{"formula": "Co4IrSi10", "sg": "No. 12", "xc": "DFT (PBE)", "avg. NN distance at the Ir site (8 neighbors) [Å]": 2.465}
{"formula": "Ru2IrNiSi8", "sg": "No. 10", "xc": "DFT (r2SCAN)", "avg. NN distance at the Ir site (8 neighbors) [Å]": 2.457}